Computed values

YSc2PtAu2In3 in Amm2, #38; r2SCAN; elastic modulus c11 107 GPa; elastic modulus c12 92.4 GPa; elastic modulus c13 90.2 GPa; elastic modulus c22 178 GPa; elastic modulus c23 72.8 GPa; elastic modulus c33 174 GPa